Simulation summary

PET-MAD-S 1.6 (machine-learned potential) run on HInK (112̄0) surface in R3̄m, #166, 5.1 Å thick layer finished: γ_surf = 0.38 J/m²
DFT-r2SCAN run on Ag₄Au₄Pd (001) surface in I4/mmm, #139, 4.0 Å thick layer finished: γ_surf = 1.19 J/m²
DFT-HSE06 run on Mg3PtAu2 in P4/mmm, (110) surface, 9.0 Å film (remark: doubtful: it includes the strain energy of another functional's geometry) finished: γ_surf = 1.01 J/m²
rMS-RPBEl run on MoO₂Sc (101̄0) surface in R3̄m, #166, 3.5 Å thick layer (remark: doubtful: it includes the strain energy of another functional's geometry) finished: γ_surf = 1.26 J/m²
vdW-DF3-opt1 run on Mg4Y5Zn in P4/mmm, (101) surface, 10.8 Å film (remark: doubtful: it includes the strain energy of another functional's geometry) finished: γ_surf = 1.15 J/m²
r2SCAN+SOC run on As₂CaHgSr (110) surface in Cmc2₁, #36, 12.7 Å thick layer (remark: doubtful: it includes the strain energy of another functional's geometry) finished: γ_surf = 0.89 J/m²
SevenNet-0 (machine-learned potential) run on Ir₈Ni (100) surface in I4/mmm, #139, 8.1 Å thick layer finished: γ_surf = 3.00 J/m²
r2SCAN+D3(BJ) run on As₂GaIn₄Sb₃ (100) surface in I4̄m2, #119, 8.9 Å thick layer (remark: doubtful: it includes the strain energy of another functional's geometry) finished: γ_surf = 0.57 J/m²
DFT-HSE06 run on Ag₅Al₃ (100) surface in C2/m, #12, 9.2 Å thick layer (remark: doubtful: it includes the strain energy of another functional's geometry) finished: γ_surf = 0.81 J/m²
DFT-r2SCAN run on SrSn2Te3 in P-3m1, (11-20) surface, 9.0 Å film finished: γ_surf = 0.31 J/m²
DFT-PBEsol run on In2Al3Sb5 in I-4m2, (100) surface, 6.7 Å film finished: γ_surf = 0.58 J/m²
EAM (force field) run on Au₃Pd₇ (110) surface in C2/m, #12, 7.6 Å thick layer finished: γ_surf = 1.56 J/m²
DFT (LDA) run on HgNaPS₄ (100) surface in I4̄, #82, 15.9 Å thick layer (remark: doubtful: it includes the strain energy of another functional's geometry) finished: γ_surf = 0.14 J/m²
DFT-HSE06 run on IMgSbSe₂ (100) surface in C2/m, #12, 6.6 Å thick layer finished: γ_surf = 0.16 J/m²
SG4 run on CdGe₂O₆Sn (001) surface in C2/c, #15, 10.5 Å thick layer (remark: doubtful: it includes the strain energy of another functional's geometry) finished: γ_surf = 0.43 J/m²
DFT-PBEsol run on Al₂GaRu₃ (010) surface in Cmmm, #65, 19.0 Å thick layer finished: γ_surf = 2.59 J/m²
DFT-r2SCAN run on AgAu₂ (001) surface in I4/mmm, #139, 12.3 Å thick layer finished: γ_surf = 0.91 J/m²
DFT-HSE06 run on BaTiH4 in R-3m, (11-20) surface, 5.2 Å film (remark: doubtful: it includes the strain energy of another functional's geometry) finished: γ_surf = -0.05 J/m²
DFT-HSE06 run on PuTe₂ (100) surface in P4/nmm, #129, 10.9 Å thick layer (remark: doubtful: it includes the strain energy of another functional's geometry) finished: γ_surf = 0.51 J/m²
DFT-r2SCAN run on Cd₅SSeTe₃ (112̄0) surface in R3m, #160, 4.4 Å thick layer finished: γ_surf = 0.23 J/m²
DFT-r2SCAN run on NiSn6Bi in C2/m, (110) surface, 3.4 Å film finished: γ_surf = 0.63 J/m²
DFT-r2SCAN run on PtSbSe (010) surface in Pmn2₁, #31, 15.5 Å thick layer finished: γ_surf = 1.27 J/m²
EAM (force field) run on Fe5Pt4Ni in Pmmm, (110) surface, 4.3 Å film finished: γ_surf = 2.28 J/m²
DFT-HSE06 run on Cd₄SSe₄Zn (112̄0) surface in R3m, #160, 4.2 Å thick layer finished: γ_surf = 0.25 J/m²
PET-OMAD-S (machine-learned potential) run on Hf₂RuSi₂ (010) surface in C2/m, #12, 6.0 Å thick layer finished: γ_surf = 2.45 J/m²
r2SCAN+rVV10 run on AlAuTa₂ (110) surface in P4/mmm, #123, 4.0 Å thick layer (remark: doubtful: it includes the strain energy of another functional's geometry) finished: γ_surf = 2.27 J/m²
SOGGA run on Zr2Ge in P-62m, (10-10) surface, 19.2 Å film (remark: doubtful: it includes the strain energy of another functional's geometry) finished: γ_surf = 2.12 J/m²
DFT-r2SCAN run on Hf₂MoRu (110) surface in P4/mmm, #123, 11.4 Å thick layer finished: γ_surf = 2.49 J/m²
DFT-HSE06 run on BaO₃Pd (100) surface in C2/m, #12, 14.6 Å thick layer finished: γ_surf = 0.42 J/m²
DFT-HSE06 run on ClTl (001) surface in Fm3̄m, #225, 12.7 Å thick layer finished: γ_surf = 0.05 J/m²
r2SCAN+rVV10 run on AsMo₂S₂ (010) surface in P2₁/m, #11, 6.3 Å thick layer finished: γ_surf = 1.50 J/m²
HISS run on GaIn₄Te₅ (100) surface in Immm, #71, 8.6 Å thick layer (remark: doubtful: it includes the strain energy of another functional's geometry) finished: γ_surf = 0.30 J/m²